Computed values

compound & space group & case & method & remark & result \\
\hline
InAgTeSe & No. 24 & p-type conduction & r²SCAN with spin–orbit coupling & The undoped crystal's own electrons and holes change the coefficient by 10 μV/K or more up to 10¹⁸ per cm³ at 600 K and up to 10¹⁹ at 900 K, and the second set's often at heavier doping and lower temperature too. Those values, of which some even have their sign reversed, hang on the gap, and on giving electrons and holes the same relaxation time. r2SCAN usually makes a gap too narrow. HSE06 gives these bands a gap of 0.81 eV & thermopower at 300 K for a doping level of 1e+18 cm⁻³ 466 uV/K; thermopower at 300 K for a doping level of 1e+19 cm⁻³ 280 uV/K; thermopower at 300 K for a doping level of 1e+20 cm⁻³ 125 uV/K; thermopower at 300 K for a doping level of 1e+21 cm⁻³ 42 uV/K \\
MoScMgO₄ & No. 74 & at T = 300 K & r²SCAN+U & - & phononic part of the thermal conductivity 31 W/m·K; isotopically pure κph 33 W/m·K; phonon thermal conductivity for a grain size of 100 nm 12 W/m·K; phonon thermal diffusivity Dph 12 mm²/s; volumetric heat capacity at constant volume 2.62 MJ/(m³ K); anharmonic phonon line width in % of frequency (heat-capacity-weighted average) 0.72 \\
Ga₂CuAsSe₂ & No. 119 & - & r²SCAN with spin–orbit coupling & The undoped crystal's own electrons and holes change the coefficient by 10 μV/K or more up to 10¹⁸ per cm³ at 300 K, up to 10¹⁹ at 600 K and up to 10²⁰ at 900 K, and the second set's often at heavier doping and lower temperature too. Those values, of which some even have their sign reversed, hang on the gap, and on giving electrons and holes the same relaxation time. r2SCAN usually makes a gap too narrow. HSE06 gives these bands a gap of 0.82 eV & Seebeck coefficient Sa of the undoped material at 300 K -212 uV/K; Seebeck coefficient Sa of the undoped material at 600 K -108 uV/K; Seebeck coefficient Sa of the undoped material at 900 K -83 uV/K; c-axis Seebeck coefficient αc (undoped, T = 300 K) -228 uV/K; c-axis Seebeck coefficient αc (undoped, T = 600 K) -126 uV/K; c-axis Seebeck coefficient αc (undoped, T = 900 K) -106 uV/K \\
ordered CdSe₀.₅S₀.₅ & No. 115 & - & HSE06 with spin–orbit coupling & - & S_undoped(900 K) -664 uV/K \\